{"compound": "ordered Si0.5Ge0.5", "space_group": "P3m1, trigonal", "method": "GW (G0W0@PBE)", "calculated band gap [eV]": 0.9, "measured": "Si0.5Ge0.5 (alloy, amorphous): optical gap = 1.45 eV (film, hydrogenated a-Si,Ge:H, about 50 at.% Ge, glow discharge, Tauc plot)"}
{"compound": "half-Heusler TaFeSb", "method": "PBE", "lowest optical phonon at the zone centre (negative if imaginary) [cm⁻¹]": 176.5}